Computed values

SrCu2GaS4 (space group I-42m)
functional: r2SCAN meta-GGA
Ga–S nearest-neighbor distance: 2.27 angstrom
Cu–S nearest-neighbor distance: 2.37 angstrom
Sr–S nearest-neighbor distance: 2.99 angstrom

CaAu2Zn2In (space group P-3m1, no. 164)
functional: r2SCAN meta-GGA
gold 5d occupation number per atom: 9.7
occupied Au 5d band center relative to the Fermi level: -5.02 eV
zinc 3d occupation number per atom: 10
occupied Zn 3d band center relative to the Fermi level: -7.70 eV
indium 5s occupation number per atom: 1.6
occupied In 5s band center relative to the Fermi level: -5.79 eV

Li3Mn4O8 (space group C2/m, no. 12)
functional: r2SCAN+U
calculated minimum direct band gap: 1.54 eV

Ti5Si3C (space group P63/mcm)
functional: r2SCAN meta-GGA
mean interband ε″ (800–2500 nm): 27